First-principles data

bare cubic TaN(100), distorted, reaction HfCl3* → HfCl2* + Cl* (further dissociation; following HfCl4 → HfCl3* + Cl*; the grafted Hf is bonded to one N of the surface), 1.54 nm² cell
functional: rev-vdW-DF2//r²SCAN+rVV10
remark: not checked against measurements; its electronic state is in doubt; the ideal slab's distortion is peculiar to this cell
activation barrier: 0.51 eV
reverse activation barrier Ea(rev): 0.04 eV

β-Si3N4(0001) (NH2: 6.0/nm², NH: 6.0/nm²), reaction NH2* + H2O2 → OOH* + NH3 (surface group's replacement), 1.50 nm² cell
functional: HSE06-D3(BJ)//r²SCAN+rVV10 with a ωB97M-V cluster correction
remark: not checked against measurements; a higher saddle may lie on the way; the saddle covers only part of the step
Ea (from the adsorbed state): 1.59 eV
transition-state energy relative to the separated reactants: 0.98 eV
transition-state energy relative to the adsorbed products: 1.63 eV

Ge(100)-(2×1) surface with every surface dimer terminated by one F per atom, etch step (*Ge)2GeF2 + Br(g) → (*Ge)GeBrF2 + *Ge• (Br• breaking the Ge-Ge back bond; once the site has reacted with 1 F2), 1.28 nm² cell
functional: r²SCAN+rVV10
remark: this method missed its lab check on barriers; no saddle was found; semilocal DFT tends to lower or remove radicals' barriers
energy barrier from the start of the reaction path: 0.00 eV

α-cristobalite SiO2(101) with 4.9 × 10¹⁴ NH2 cm⁻², etch step (*O)3SiF + HF(g) + NH3(g) → (*O)2SiF2 + *OH + NH3(g) (HF breaking the Si-O back bond, with NH3 as the proton's relay), 1.63 nm² cell
functional: HSE06-D3(BJ)//r²SCAN+rVV10 with a ωB97M-V cluster correction
remark: r2SCAN+rVV10 missed its lab check on barriers; the surface is metastable, as it has a lower form
energy barrier from the adsorbed reactants to the transition state: 0.84 eV
transition-state energy relative to the separated reactants: -0.25 eV
reverse activation barrier measured from an intermediate state: 0.26 eV

hydroxylated monoclinic HfO2(-111), with 2.3 terminal OH and 2.3 bridging OH per nm², reaction O-TaCl4* + H2O → O-TaCl3(OH)* + HCl (co-reactant's ligand exchange; following O-H* + TaCl5 → O-TaCl4* + HCl; the grafted Ta is bonded to two O of the surface), 1.31 nm² cell
functional: rev-vdW-DF2//r²SCAN+rVV10
remark: r2SCAN+rVV10 missed its lab check on barriers; a higher saddle may lie on the way; the barrier may be largely the molecule's release from another site; the products lie above the transition state; the reference surface relaxed to a lower form; the saddle covers only part of the step; the surface rearranged as it relaxed
Ea (from the adsorbed state): 1.10 eV
transition-state energy relative to the separated reactants: -0.23 eV
overall barrier Eb (biggest climb from any state to a downstream state, up to and including desorption): 1.46 eV

Si(110), with one H on each top Si atom, etch step (*Si)(*SiH)2Si(NH2) + HCl(g) → (*Si)(*SiH)SiCl(NH2) + *SiH2 (HCl breaking the Si-Si chain bond), 1.25 nm² cell
functional: HSE06-D3(BJ)//r²SCAN+rVV10
remark: r2SCAN+rVV10 missed its lab check on barriers
energy barrier from the adsorbed reactants to the transition state: 1.78 eV
transition-state energy relative to the separated reactants: 1.34 eV
backward barrier: 0.49 eV

clean zincblende ZnS(110), etch step CH3F(g) → CH3 (on 1 S) + F (on 1 Zn) (CH3F breaking its C-F bond), 1.22 nm² cell
functional: rev-vdW-DF2//r²SCAN+rVV10
remark: not checked against measurements
intrinsic activation energy (relative to the adsorbed reactant): 1.06 eV
transition-state energy relative to the separated reactants: 0.69 eV
barrier height for the reverse reaction: 1.04 eV
overall barrier (largest rise from any state to a later one): 1.06 eV

La2Si2O7 with an amorphous structure, reaction La-O + CH3OH → La-OCH3 + H-O of one molecule with one La-O bond, at one 2.16 Å bond picked for a low transition state and for a low product, with the attacked La bonded to 6 O, and the leaving O to 3 La at angles of 127° and 138° to the bond
functional: rev-vdW-DF2 on r²SCAN+rVV10 geometries
remark: barely checked against measurements; a learned potential made the glass; other bonds change too; probably about 0.2 eV too low, to judge by coupled cluster on molecules; the search is unsure in glasses with a metal; the attacked bond doesn't fully break; the starting state may be no true minimum
barrier to reaction from the molecule's energetically most favourable state beside the bond: 0.74 eV